DFT results

With r2SCAN+rVV10, we obtain for C8H22Al2F2N2O8P2 (P-1) a hole mass (at 14° from a) of 8.4 m_e and a hole mass (at 9° from [1−10]) of 38 m_e.
With r2SCAN+rVV10, we obtain for Sr5Sb2O2 (Ima2) an electron mass (along c) of 0.36 m_e, an electron mass (along b) of 0.42 m_e and an electron mass (along a) of 0.61 m_e.